bare Pt(111), ordered monolayer of the sulfonic acid C8H18O3S (R-SO3H → RSO3* + ½ H2, R = octyl)
functional: rev-vdW-DF2
remark: not checked against measurements; a small difference, which magnifies errors; at one density or more, includes a rearrangement of the surface
ΔE per added molecule (3.75 → 4.28 molecules/nm², ΔE < 0 favorable): -1.3 eV
ΔE per added molecule (4.28 → 5.00 molecules/nm², ΔE < 0 favorable): -0.4 eV

clean anatase TiO2(101) surface, ordered monolayer of the phosphonic acid C6H6F9O3P (R-PO(OH)2 → RPO3H* + H*, R = 1H,1H,2H,2H-perfluorohexyl, H* on a surface anion)
functional: BEEF-vdW on rev-vdW-DF2 geometries
remark: not checked against measurements; a small difference, which magnifies errors
ΔE per added molecule (2.07 → 2.58 molecules/nm², ΔE < 0 favorable): -2.3 eV
ΔE per added molecule (2.58 → 3.45 molecules/nm², ΔE < 0 favorable): -2.5 eV